{"compound": "amorphous Ga-Zn oxide (Ga:Zn = 1:1)", "system": "O atom (of a hydroxyl; neighbours Ga at 1.88 Å (which has 5 O), Zn at 2.02 Å (4 O); H at 0.994 Å; 0.99 Å from the defect) at interstitial H (charge +1; as a hydroxyl; nearest metals Zn at 2.2 Å, Ga at 2.3 Å, Zn at 2.4 Å, Zn at 2.6 Å and Ga at 2.6 Å)", "method": "LAK with a full core hole on r2SCAN geometries", "remark": "such values missed their lab check; a learned potential made the glass", "shift of the onset of the O K-edge absorption (relative to the same atom without the defect) [eV]": 1.97, "shift of the centroid of the O K-edge absorption (relative to the same atom without the defect) [eV]": 0.88}
{"compound": "reaction S(O)2(OH)(OOH) + Ge(OH)(SiH3)3 → H2SO4 + Ge(OH)(SiH3)2(OSiH3) in aqueous solution", "system": "undissociated molecules at 1 mol/L in pure water, no explicit solvent", "method": "ωB97M-V/C-PCM//B3LYP-D4", "remark": "checked against only a few measurements", "Gibbs energy of reaction at 25 °C [kJ/mol]": -462.1}
{"compound": "β-Si3N4(10-10) (NH2: 4.5 nm⁻², NH: 4.5 nm⁻²)", "system": "etch step (*N)3Si(NH2) + HCl(g) → (*N)3SiCl + NH3(g) (HCl replacing NH2), 1.32 nm² cell", "method": "HSE06-D3(BJ)//r2SCAN+rVV10 with a CCSD(T) cluster correction", "remark": "not checked against measurements", "reaction energy (from the separated reactants to the separated products) [eV]": -0.27, "reaction energy (from the separated reactants to the adsorbed products, before desorption) [eV]": -0.68, "desorption energy of the gaseous product [eV]": 0.41}
{"compound": "rutile TiO2", "space_group": "#136", "system": "fluorine at the oxygen position paired with aluminum at the titanium position, charge +1, spin 1/2, about C1 symmetry, nucleus: F with 1 Al at 1.92 Å and 2 Ti at 2.16 to 2.21 Å, part of the defect, 2.78 Å from the atom with the most spin", "method": "HSE06", "remark": "in a test radical the isotropic part was over 25% off the all-electron value", "isotropic ¹⁹F hyperfine coupling a [MHz]": -8.04, "axial ¹⁹F hyperfine coupling b (A∥ = a + 2b) [MHz]": 1.68}
{"compound": "GaN", "system": "lithium at the gallium position paired with arsenic at the nitrogen position, charge +1, spin 1/2, about C1 symmetry, nucleus: Ga with 4 N at 1.93 to 1.97 Å and 1 Li at 2.58 Å, 4.12 Å from the atom with the most spin", "method": "r2SCAN on HSE06 geometries", "remark": "a lower, rearranged state exists; the isotropic part lacks core polarization; in a test radical the isotropic part was over 25% off the all-electron value", "isotropic ⁶⁹Ga hyperfine coupling a [MHz]": -25.6, "axial ⁶⁹Ga hyperfine coupling b (A∥ = a + 2b) [MHz]": 1.88}
{"compound": "clean Mo(110) surface", "system": "band of the antisymmetric Mo-N stretch of NH2 bonded to two Mo (2 modes per cell) at the reacting site after the step N2H4 → NH2* + NH2* (N2H4 dissociates at its N-N bond), 1.1 nm² cell", "method": "PBEsol", "remark": "the product may have lower forms", "mean length of the stretching bonds [Å]": 2.160}
{"compound": "clean RuAl(110) surface", "system": "C atom (bonded to 3 H and Pt; one of 2 alike) of intact adsorbed Pt(MeCp)Me3, coverage 1.00 per nm²", "method": "RPBE ΔSCF on r2SCAN+rVV10 geometries", "remark": "its lab check passed, but had no case like this; partly dissociated, with a bond stretched by over 18%; at best metastable, as a reacted form is lower", "core-level C 1s binding energy (from the Fermi level, calibrated to one measured line) [eV]": 283.28}
{"compound": "InP", "system": "ruthenium at the indium position, in its lowest form at each charge", "method": "DD-r2SCAN", "isotropic principal value of the elastic dipole (positive if it expands the crystal) (charge +1, Fermi level at the valence band top) [eV]": -7.0}
{"compound": "a free-standing (101) film of 6 cation layers cut from tetragonal (P42/nmc) Hf0.5Zr0.5O2", "system": "indexed on a 3.6 × 3.6 × 5.2 Å cell, Hf and Zr in alternate planes, with 2 H2O taken up on each face, doped with 2 Y for Hf and 1 O vacancy per 45 Å² cell, dopants in the outermost cation layer at the face with the higher vacuum level before doping", "method": "r2SCAN+rVV10", "remark": "not checked against measurements; sensitive to the arrangement of H", "change on doping in the vacuum-level step (face with the higher vacuum level before doping minus face with the lower vacuum level before doping) [eV]": -1.63}
{"compound": "Nb2O5 glass", "system": "reaction Nb-O + H2S → Nb-SH + H-O of one molecule with one Nb-O bond, at one 2.01 Å bond picked as typical, with the attacked Nb bonded to 5 O, and the leaving O to 2 Nb at an angle of 141° to the bond, in the product", "method": "r2SCAN+rVV10", "remark": "a learned potential made the glass; the attacked bond doesn't fully break", "distance from the attacked Nb to the leaving O [Å]": 2.25, "distance from the attacked Nb to the molecule's S [Å]": 2.40, "distance from the molecule's S to the transferred H [Å]": 4.16, "distance from the leaving O to the transferred H [Å]": 0.97}
{"compound": "initially bare α-Al2O3(0001), after replacing 10.2 O per nm² by S", "system": "1.37 nm² cell", "method": "HSE06//r2SCAN+rVV10", "remark": "a rebuilt layer, which a real surface needn't reach", "shift of the vacuum level from the unmodified surface (against the potential deep in the slab) [eV]": 2.31}
{"compound": "hydroxylated α-cristobalite SiO2(101) (4.9 OH/nm², single silanols)", "system": "etch step (*O)3SiBr + HF(g) → (*O)3SiF + HBr(g) (HF replacing Br), 1.63 nm² cell", "method": "r2SCAN+rVV10", "remark": "this method missed its lab check on barriers", "activation barrier (from the adsorbed state) [eV]": 1.64}
{"compound": "AlN(0001) face with θ_OH = 3/4 and θ_H2O = 1/4 on the topmost Al sites", "system": "etch step *Al + *OH + HCl(g) → *Al-Cl + H2O(g) (HCl turning OH into H2O), 1.00 nm² cell", "method": "HSE06-D3(BJ)//r2SCAN+rVV10", "remark": "one edge is a state of the slab's back; other bonds change too; the polar slab has an unscreened field; the saddle covers only a later part of the step; the saddle may be that of another motion; the surface is metastable, as it has a lower form", "calculated gap of the thin slab with its surface states (at the transition state) [eV]": 3.45}
{"compound": "substitutional Hf on the Ta site in amorphous Ta4N", "system": "mean over sites", "method": "r²SCAN", "remark": "not checked against measurements; a learned potential made the glass; some hops don't start from their lowest state; sites were chosen for an easy hop of the host's atom", "binding energy to a neighbouring Ta vacancy (positive if they attract) [eV]": 0.32, "barrier to hop into a neighbouring Ta vacancy [eV]": 0.37, "activation energy of the vacancy hop relative to Ta's own (barrier difference less binding) [eV]": -0.78}
{"compound": "Br_Se-doped wurtzite CdSe (P63mc, 1.39% of Se sites, 2.4×10²⁰ cm⁻³)", "system": "periodic array of neutral dopants, at the undoped r2SCAN+rVV10 lattice, no spin-orbit coupling", "method": "r²SCAN", "remark": "the same calculation in HSE06 missed its lab check", "optical effective mass along c (undoped host with as many electrons in rigid bands) [m_e]": 0.243, "optical effective mass perpendicular to c (undoped host with as many electrons in rigid bands) [m_e]": 0.270}
{"compound": "(100) HfF4 with one additional HfF4 unit", "system": "reaction Hf(HCOO)3* + F* → HfF(HCOO)3(g) at the added Hf atom (originally bonded to 6 F), 1.52 nm² cell", "method": "r2SCAN+rVV10", "remark": "not checked against measurements", "desorption energy of the etch product [eV]": 3.78}
{"compound": "a regular O atom near the interface of SiO2 on Si0.75Ge0.25(001) strained to Si", "system": "0.5 Å into the amorphous SiO2 from interface 2, total charge +1, reaction: H in a bond of the channel → H on the interface's O", "method": "HSE06", "remark": "one path at one site in one model; an end point may not be fully relaxed; the reactants have a lower arrangement; not checked against measurements", "reaction energy (final less initial state) [eV]": 0.10}
{"compound": "F/Ge(110) at a coverage of one F on every top-layer Ge atom", "system": "etch step (*Ge)(*GeF)2GeF + H2O(g) → (*Ge)(*GeF)2Ge(OH) + HF(g) (H2O replacing F), 1.36 nm² cell", "method": "transition-state theory on rev-vdW-DF2//r2SCAN+rVV10", "remark": "r2SCAN+rVV10 missed its lab check on barriers; the products lie above the transition state; this method's largest rise lies between other states", "log10 of the rate of crossing the barrier in s⁻¹ (from the gas at 1 Torr, per free site, 25 °C)": 4.4, "log10 of the rate of crossing the barrier in s⁻¹ (from the gas at 1 Torr, per free site, 250 °C)": 3.0, "log10 of the rate of crossing the barrier in s⁻¹ (from the gas at 1 Torr, per free site, 600 °C)": 2.3, "log10 of the rate constant of crossing the barrier in s⁻¹ (from the adsorbed state, 25 °C)": 7.2, "log10 of the rate constant of crossing the barrier in s⁻¹ (from the adsorbed state, 250 °C)": 9.1, "log10 of the rate constant of crossing the barrier in s⁻¹ (from the adsorbed state, 600 °C)": 10.1}
{"compound": "half-OH, half-H terminated Si(100)-(2×1) surface (one of each per dimer, every OH on the same side of the row)", "system": "etch step (*Si)2(*SiH)Si(OH) + HF(g) + HF(g) → (*Si)2SiF(OH) + *SiH2 + HF(g) (HF breaking the Si-Si dimer bond, with a second HF as the proton's relay), 1.18 nm² cell", "method": "ωB97M-V//r2SCAN+rVV10", "remark": "r2SCAN+rVV10 missed its lab check on barriers; a higher saddle may lie on the way; the surface is metastable, as it has a lower form", "activation barrier (from the adsorbed state) [eV]": 2.14, "transition-state energy (relative to the separated reactants) [eV]": 0.82, "reverse barrier (from the adsorbed products) [eV]": 2.81}
{"compound": "indium gallium oxide (amorphous, 1 In per 5 Ga)", "system": "O atom (bonded to 3 Ga; 2.79 Å from the defect) at an O vacancy (charge +2; the missing O was bonded to 4 Ga; nearest metals Ga at 2.2 Å, Ga at 2.3 Å, Ga at 3.1 Å, Ga at 3.1 Å and Ga at 3.1 Å)", "method": "LAK on r2SCAN geometries", "remark": "such values missed their lab check; a learned potential made the glass; includes a lasting rearrangement of the glass", "quadrupole coupling C_Q of ¹⁷O [MHz]": 6.28}
{"compound": "gas-phase oxidative addition IrCp + CH3OH → IrH(CH3O)Cp", "method": "ωB97X-D3(BJ)", "Hirshfeld charge on the Ir in the product [e]": 0.17}
{"compound": "GaAs", "system": "ruthenium at the gallium position, in its lowest form at each charge", "method": "DD-r2SCAN", "remark": "the spin is unsure", "transition level above valence band (0/-1) [eV]": 1.09, "pressure coefficient of the transition level's height above the valence band (0/-1) [meV/GPa]": 12, "pressure coefficient of the transition level's depth below the conduction band (0/-1) [meV/GPa]": 102}
{"compound": "the gas-phase dissociation SbCl2(OtBu) → SbCl(OtBu) + Cl", "method": "PBE0-D3(BJ)//ωB97X-D3(BJ)", "remark": "not checked against measurements", "bond dissociation energy at 0 K [eV]": 3.49}
{"compound": "amorphous Ga-Zn oxide (Ga:Zn = 1:2)", "system": "Zn atom (neighbours O at 1.88 and 1.93 Å; H at 1.74 Å; nearest metal Ga at 2.55 Å; 1.55 Å from the defect) at an O vacancy holding one H (charge 0; as H on metal; the missing O was bonded to 2 Ga and 1 Zn; nearest metals Zn at 1.6 Å, Ga at 1.9 Å, Ga at 2.1 Å, Zn at 3.1 Å and Zn at 3.5 Å)", "method": "r²SCAN", "remark": "a learned potential made the glass; this form is never the stable one in HSE06", "net s spin on the atom (in its PAW sphere) [electrons]": 0.012, "net p spin on the atom (in its PAW sphere) [electrons]": 0.050, "net d spin on the atom (in its PAW sphere) [electrons]": 0.028}